Calculated properties

| formula | symmetry | system | theory | remark | result |
|---|---|---|---|---|---|
| monoclinic HfO2 | P2_1/c | Zr–C complex (Zr_Hf–C_O), charge -1, spin 1/2, on the O site with 4 Hf at a mean 2.20 Å, about C1 symmetry, nucleus: O with 4 Hf at 2.15 to 2.23 Å, 2.68 Å from the atom with the most spin | r2SCAN on HSE06 geometries | this charge is never the stable one; in a test radical the isotropic part was over 25% off the all-electron value | ¹⁷O isotropic hyperfine coupling constant -13.8 MHz; axial component of the ¹⁷O hyperfine tensor, (A∥ − A_iso)/2 -5.84 MHz |
| alpha-Al2O3 | R-3c | Hf on Al's site next to a vacancy of O, charge -2, spin 1/2, about C1 symmetry, nucleus: O with 4 Al at 1.86 to 2.03 Å, 3.39 Å from the atom with the most spin | r2SCAN on HSE06 geometries | in a test radical the isotropic part was over 25% off the all-electron value | ¹⁷O isotropic hyperfine coupling constant -51.1 MHz; axial component of the ¹⁷O hyperfine tensor, (A∥ − A_iso)/2 -5.15 MHz |
| HfZrO4 | Pc | Ta–Al complex (Ta_Hf–Al_Hf), polar orthorhombic phase, Hf and Zr in alternate (001) planes, charge +1, spin 1/2, about C1 symmetry, nucleus: O with 2 Hf at 2.02 to 2.22 Å and 1 Zr at 2.15 Å, 2.68 Å from the atom with the most spin | DD-PBE0 on HSE06 geometries | - | ¹⁷O isotropic hyperfine coupling constant -10.7 MHz; axial component of the ¹⁷O hyperfine tensor, (A∥ − A_iso)/2 -10.0 MHz; electric quadrupole interaction constant eQV_zz/h of O-17 1.74 MHz; Voronoi spin population of the atom 0.057 electrons |
| monoclinic ZrO2 | P21/c | N on O's site next to Ti on Zr's site, charge 0, spin 1/2, on the O site with 3 Zr at a mean 2.09 Å, about C1 symmetry, nucleus: O with 3 Zr at 2.03 to 2.18 Å, 2.82 Å from the atom with the most spin | DD-PBE0 on HSE06 geometries | this charge is never the stable one | ¹⁷O isotropic hyperfine coupling constant -8.64 MHz; axial component of the ¹⁷O hyperfine tensor, (A∥ − A_iso)/2 -4.90 MHz; Voronoi spin population of the atom 0.029 electrons |
| β-Ga2O3 | C2/m | O–Sn complex (O_i–Sn_Ga), charge 0, spin 1/2, on the Ga site with 6 O at a mean 2.00 Å, about C1 symmetry, nucleus: O with 2 Ga at 1.86 to 1.91 Å, 1 Sn at 2.05 Å and 1 O at 2.11 Å, 2.11 Å from the atom with the most spin | DD-PBE0 on HSE06 geometries | this charge is never the stable one | ¹⁷O isotropic hyperfine coupling constant -44.5 MHz; axial component of the ¹⁷O hyperfine tensor, (A∥ − A_iso)/2 -38.2 MHz; electric quadrupole interaction constant eQV_zz/h of O-17 2.26 MHz; Voronoi spin population of the atom 0.205 electrons |